Simulation summary

Calculations on an O atom (bonded to 1 In and 2 Ga; 3.30 Å from the defect) at an O vacancy (charge +2; the missing O was bonded to 1 In, 1 Ga and 1 Zn; nearest metals In at 2.4 Å, Zn at 2.4 Å, Ga at 3.2 Å, Ga at 3.3 Å and In at 3.4 Å) in amorphous indium gallium zinc oxide with an atomic ratio of In:Ga:Zn = 1:3:2 with HSE06 on r2SCAN geometries (remark: such values missed their lab check; a learned potential made the glass; includes a lasting rearrangement of the glass) yield a quadrupole coupling C_Q of ¹⁷O of 6.13 MHz.

Calculations on an O atom (bonded to 2 In and 1 Ga; 3.49 Å from the defect) at interstitial H (charge -1; as a hydroxyl; nearest metals In at 2.6 Å, Ga at 2.6 Å, In at 2.6 Å, Ga at 2.9 Å and Ga at 3.3 Å) in amorphous In-Ga-Zn oxide (In:Ga:Zn = 1:2:1) with LAK on r2SCAN geometries (remark: such values missed their lab check; a learned potential made the glass; metals trap two of the electrons, and in HSE06 such forms are almost never as stable as charge +1; includes a lasting rearrangement of the glass) yield a quadrupole coupling C_Q of ¹⁷O of 4.25 MHz.

Calculations on an O atom (bonded to 3 In; 3.83 Å from the defect) at interstitial H (charge -1; as a hydroxyl; nearest metals In at 2.6 Å, In at 2.7 Å, In at 2.8 Å, In at 2.9 Å and In at 2.9 Å) in amorphous In<sub>2</sub>O<sub>3</sub> with HSE06 on r2SCAN geometries (remark: such values missed their lab check; a learned potential made the glass; it may ionize in a larger cell; metals trap two of the electrons, and in HSE06 such forms are almost never as stable as charge +1; includes a lasting rearrangement of the glass) yield a quadrupole coupling C_Q of ¹⁷O of 5.23 MHz.

With DFT (r2SCAN), we obtain for an O atom (bonded to 1 In, 1 Ga and 1 Zn; to 1 In, 1 Ga and 2 Zn without the defect; 2.84 Å from the defect) at an O vacancy (charge +2; the missing O was bonded to 1 In and 3 Zn; nearest metals In at 2.1 Å, Zn at 2.3 Å, Zn at 2.5 Å, Zn at 2.8 Å and Ga at 3.4 Å) in amorphous indium gallium zinc oxide with an atomic ratio of In:Ga:Zn = 1:1:2 (remark: such values missed their lab check; a learned potential made the glass) a quadrupole coupling C_Q of ¹⁷O of 5.80 MHz and a field-gradient asymmetry η of 0.19.

With LAK on r2SCAN geometries, we obtain for an O atom (bonded to 1 Ga and 2 Zn; 2.64 Å from the defect) at interstitial H (charge +1; as a hydroxyl; nearest metals Zn at 2.5 Å, Zn at 2.5 Å, In at 2.5 Å, Ga at 2.8 Å and Ga at 2.8 Å) in amorphous indium gallium zinc oxide with an atomic ratio of In:Ga:Zn = 4:2:3 (remark: such values missed their lab check; a learned potential made the glass) a quadrupole coupling C_Q of ¹⁷O of 3.86 MHz.

With HSE06 on r2SCAN geometries, we obtain for an O atom (bonded to 1 Ga and 3 Zn; 3.52 Å from the defect) at an O vacancy holding one H (charge -1; as H on metal; the missing O was bonded to 1 In and 2 Zn; nearest metals In at 1.7 Å, Zn at 1.8 Å, Zn at 1.9 Å, Zn at 2.5 Å and Zn at 3.2 Å) in amorphous InGaZnO4 of low density (5.24 g/cm³) (remark: such values missed their lab check; a learned potential made the glass; metals trap two of the electrons, and in HSE06 such forms are almost never as stable as charge +1) a quadrupole coupling C_Q of ¹⁷O of -3.17 MHz.

With DFT (r2SCAN), we obtain for an O atom (bonded to 1 In and 3 Ga; 2.77 Å from the defect) at an O vacancy holding two H (charge +2; as one H on metal and a hydroxyl; the missing O was bonded to 2 In, 1 Ga and 1 Zn; nearest metals Zn at 1.9 Å, In at 2.2 Å, Ga at 2.4 Å, In at 2.6 Å and Zn at 3.2 Å) in amorphous indium gallium zinc oxide with an atomic ratio of In:Ga:Zn = 2:1:2 (remark: such values missed their lab check; a learned potential made the glass) a quadrupole coupling C_Q of ¹⁷O of 1.69 MHz and a field-gradient asymmetry η of 0.34.

Calculations on an O atom (bonded to 3 Ga; 3.96 Å from the defect) at interstitial H (charge -1; as a hydroxyl; nearest metals Ga at 2.5 Å, Ga at 2.5 Å, Ga at 2.7 Å, Ga at 3.0 Å and Ga at 3.1 Å) in a-InGaO (In:Ga = 1:5) with DFT (r2SCAN) (remark: such values missed their lab check; a learned potential made the glass; metals trap two of the electrons, and in HSE06 such forms are almost never as stable as charge +1; includes a lasting rearrangement of the glass) yield a quadrupole coupling C_Q of ¹⁷O of 6.56 MHz and a field-gradient asymmetry η of 0.18.

Calculations on an O atom (bonded to 2 In and 1 Zn; 1.60 Å from the defect) at interstitial H (charge +1; as a hydroxyl; nearest metals Zn at 2.2 Å, In at 2.6 Å, In at 2.7 Å, In at 2.8 Å and In at 2.9 Å) in amorphous indium gallium zinc oxide with an atomic ratio of In:Ga:Zn = 10:1:1 with HSE06 on r2SCAN geometries (remark: such values missed their lab check; a learned potential made the glass) yield a quadrupole coupling C_Q of ¹⁷O of 4.26 MHz.

With DFT (r2SCAN), we obtain for an O atom (bonded to 1 In and 3 Zn; 3.92 Å from the defect) at interstitial H (charge -1; as H on metal; nearest metals Zn at 1.7 Å, Zn at 1.7 Å, In at 2.6 Å, Zn at 2.8 Å and Zn at 3.0 Å) in a-InZnO (In:Zn = 1:3) (remark: such values missed their lab check; a learned potential made the glass; usually not the lowest form at this charge; includes a lasting rearrangement of the glass) a quadrupole coupling C_Q of ¹⁷O of 2.99 MHz and a field-gradient asymmetry η of 0.68.

Calculations on an O atom (bonded to 1 Ga and 2 Zn; to 1 In, 1 Ga and 2 Zn without the defect; 3.85 Å from the defect) at an O vacancy holding two H (charge +2; as one H on metal and a hydroxyl; the missing O was bonded to 4 Zn; nearest metals Zn at 2.0 Å, Zn at 2.3 Å, Zn at 2.3 Å, Zn at 2.3 Å and Zn at 3.5 Å) in amorphous indium gallium zinc oxide with an atomic ratio of In:Ga:Zn = 1:1:4 with HSE06 on r2SCAN geometries (remark: such values missed their lab check; a learned potential made the glass) yield a quadrupole coupling C_Q of ¹⁷O of 2.28 MHz.

With LAK on r2SCAN geometries, we obtain for an O atom (bonded to 1 In, 1 Ga and 1 Zn at 1.82 to 2.16 Å) in amorphous In-Ga-Zn oxide (In:Ga:Zn = 5:1:3) (defect-free, quenched sample 1) (remark: such values missed their lab check; a learned potential made the glass) a quadrupole coupling C_Q of ¹⁷O of 5.09 MHz.

With HSE06 on r2SCAN geometries, we obtain for an O atom (bonded to 3 In and 1 Zn; 3.76 Å from the defect) at an O vacancy holding one H (charge +1; as H on metal; the missing O was bonded to 2 In and 1 Ga; nearest metals Ga at 1.8 Å, In at 2.2 Å, In at 2.4 Å, Ga at 3.4 Å and Zn at 3.5 Å) in amorphous indium gallium zinc oxide with an atomic ratio of In:Ga:Zn = 3:1:2 (remark: such values missed their lab check; a learned potential made the glass; the sign means little, as η is near 1) a quadrupole coupling C_Q of ¹⁷O of -1.53 MHz.

Calculations on an O atom (bonded to 2 In and 2 Ga; 3.81 Å from the defect) at an O vacancy holding one H (charge +1; as H on metal; the missing O was bonded to 1 In and 2 Ga; nearest metals Ga at 1.7 Å, Ga at 1.9 Å, In at 2.2 Å, Ga at 3.4 Å and In at 3.4 Å) in amorphous indium gallium zinc oxide with an atomic ratio of In:Ga:Zn = 1:4:1 with DFT (r2SCAN) (remark: such values missed their lab check; a learned potential made the glass) yield a quadrupole coupling C_Q of ¹⁷O of 2.16 MHz and a field-gradient asymmetry η of 0.61.

With LAK on r2SCAN geometries, we obtain for an O atom (bonded to 2 In and 1 Ga; 3.18 Å from the defect) at an O vacancy (charge +2; the missing O was bonded to 3 In and 1 Ga; nearest metals In at 2.2 Å, In at 2.3 Å, In at 2.4 Å, Ga at 2.4 Å and In at 3.1 Å) in amorphous indium gallium zinc oxide with an atomic ratio of In:Ga:Zn = 4:1:1 (remark: such values missed their lab check; a learned potential made the glass) a quadrupole coupling C_Q of ¹⁷O of 4.79 MHz.

Calculations on an O atom (bonded to 3 In and 1 Ga; 3.91 Å from the defect) at an O vacancy (charge +2; the missing O was bonded to 4 In and 1 Ga; nearest metals Ga at 2.2 Å, In at 2.2 Å, In at 2.4 Å, In at 2.5 Å and In at 2.6 Å) in amorphous In-Ga oxide (In:Ga = 3:1) with DFT (r2SCAN) (remark: such values missed their lab check; a learned potential made the glass; includes a lasting rearrangement of the glass; the sign means little, as η is near 1) yield a quadrupole coupling C_Q of ¹⁷O of 3.27 MHz and a field-gradient asymmetry η of 0.93.

Calculations on an O atom (bonded to 1 In and 3 Zn; 2.42 Å from the defect) at interstitial H (charge -1; as H on metal; nearest metals Zn at 1.6 Å, Zn at 1.7 Å, Zn at 2.7 Å, Zn at 2.8 Å and In at 2.8 Å) in a-InZnO (In:Zn = 1:5) with LAK on r2SCAN geometries (remark: such values missed their lab check; a learned potential made the glass; usually not the lowest form at this charge) yield a quadrupole coupling C_Q of ¹⁷O of 2.19 MHz.

With DFT (r2SCAN), we obtain for an O atom (bonded to 3 In and 1 Ga; 3.14 Å from the defect) at interstitial H (charge -1; as H on metal; nearest metals In at 1.8 Å, In at 2.1 Å, Ga at 3.3 Å, Zn at 3.4 Å and In at 3.6 Å) in amorphous indium gallium zinc oxide with an atomic ratio of In:Ga:Zn = 2:2:1 (remark: such values missed their lab check; a learned potential made the glass; usually not the lowest form at this charge) a quadrupole coupling C_Q of ¹⁷O of 1.73 MHz and a field-gradient asymmetry η of 0.59.

With HSE06 on r2SCAN geometries, we obtain for an O atom (bonded to 3 Ga; 2.87 Å from the defect) at interstitial H (charge +1; as a hydroxyl; nearest metals Ga at 2.6 Å, In at 2.6 Å, Ga at 2.7 Å, In at 2.8 Å and In at 3.0 Å) in amorphous In-Ga-Zn oxide (In:Ga:Zn = 2:3:1) (remark: such values missed their lab check; a learned potential made the glass) a quadrupole coupling C_Q of ¹⁷O of 4.95 MHz.

Calculations on an O atom (bonded to 2 In, 1 Ga and 1 Zn; 3.28 Å from the defect) at interstitial H (charge +1; as a hydroxyl; nearest metals In at 2.6 Å, In at 2.7 Å, In at 2.8 Å, Ga at 2.8 Å and In at 3.0 Å) in amorphous indium gallium zinc oxide with an atomic ratio of In:Ga:Zn = 3:1:1 with DFT (r2SCAN) (remark: such values missed their lab check; a learned potential made the glass) yield a quadrupole coupling C_Q of ¹⁷O of 1.97 MHz and a field-gradient asymmetry η of 0.47.

Calculations on an O atom (bonded to 1 Ga and 3 Zn at 1.89 to 2.16 Å) in amorphous In-Ga-Zn oxide (In:Ga:Zn = 1:3:6) (defect-free, quenched sample 1) with LAK on r2SCAN geometries (remark: such values missed their lab check; a learned potential made the glass) yield a quadrupole coupling C_Q of ¹⁷O of -2.00 MHz.

With DFT (r2SCAN), we obtain for an O atom (bonded to 1 In and 3 Zn; 2.96 Å from the defect) at an O vacancy holding two H (charge +2; as one H on metal and a hydroxyl; the missing O was bonded to 2 In and 2 Zn; nearest metals Zn at 2.0 Å, In at 2.1 Å, In at 2.6 Å, Zn at 3.0 Å and Zn at 3.0 Å) in amorphous In-Zn oxide (In:Zn = 1:2) (remark: such values missed their lab check; a learned potential made the glass) a quadrupole coupling C_Q of ¹⁷O of -2.15 MHz and a field-gradient asymmetry η of 0.51.

Calculations on an O atom (bonded to 3 Ga; 3.06 Å from the defect) at an O vacancy (charge 0; the missing O was bonded to 3 Ga; nearest metals Ga at 1.4 Å, Ga at 1.6 Å, Ga at 2.1 Å, Ga at 3.0 Å and Ga at 3.4 Å) in amorphous Ga2O3 with LAK on r2SCAN geometries (remark: such values missed their lab check; a learned potential made the glass) yield a quadrupole coupling C_Q of ¹⁷O of 5.52 MHz.

Calculations on an O atom (neighbours Ga at 1.84 Å (which has 4 O), Zn at 2.19 Å (4 O), In at 2.26 Å (5 O), In at 2.35 Å (5 O); 2.91 Å from the defect) at an O vacancy (charge 0; the missing O was bonded to 2 In, 1 Ga and 1 Zn; nearest metals Ga at 1.7 Å, In at 2.0 Å, In at 2.2 Å, Zn at 2.2 Å and Zn at 3.1 Å) in amorphous indium gallium zinc oxide with an atomic ratio of In:Ga:Zn = 2:1:1 with DFT (r2SCAN) (remark: such values missed their lab check; a learned potential made the glass; it may ionize in a larger cell) yield a quadrupole coupling C_Q of ¹⁷O of 3.84 MHz and a field-gradient asymmetry η of 0.77.

Calculations on an O atom (bonded to 2 In and 2 Zn; 2.74 Å from the defect) at interstitial H (charge -1; as a hydroxyl; nearest metals Zn at 2.5 Å, In at 2.6 Å, In at 2.6 Å, Ga at 2.7 Å and Zn at 2.9 Å) in amorphous indium gallium zinc oxide with an atomic ratio of In:Ga:Zn = 5:1:6 with HSE06 on r2SCAN geometries (remark: such values missed their lab check; a learned potential made the glass; it may ionize in a larger cell; metals trap two of the electrons, and in HSE06 such forms are almost never as stable as charge +1) yield a quadrupole coupling C_Q of ¹⁷O of 3.26 MHz.

With LAK on r2SCAN geometries, we obtain for an O atom (bonded to 1 Ga and 3 Zn; 3.67 Å from the defect) at an O vacancy (charge +2; the missing O was bonded to 4 Zn; nearest metals Zn at 2.4 Å, Zn at 2.5 Å, Zn at 2.5 Å, Zn at 2.7 Å and Zn at 3.6 Å) in a-GaZnO (Ga:Zn = 1:5) (remark: such values missed their lab check; a learned potential made the glass) a quadrupole coupling C_Q of ¹⁷O of -2.46 MHz.

With r2SCAN with semicore states, we obtain for an O atom (bonded to 4 In at 2.10 to 2.42 Å) in a-InZnO (In:Zn = 5:1) (quenched structure 1, no defects) (remark: such values missed their lab check; a learned potential made the glass) a quadrupole coupling C_Q of ¹⁷O of 2.97 MHz.

With DFT (r2SCAN), we obtain for an O atom (bonded to 1 In and 2 Ga; 2.64 Å from the defect) at an O vacancy holding one H (charge +1; as H on metal; the missing O was bonded to 3 In and 1 Ga; nearest metals Ga at 1.9 Å, In at 2.2 Å, In at 2.5 Å, In at 2.8 Å and In at 3.2 Å) in a-InGaO (In:Ga = 1:1) (remark: such values missed their lab check; a learned potential made the glass) a quadrupole coupling C_Q of ¹⁷O of 4.05 MHz and a field-gradient asymmetry η of 0.41.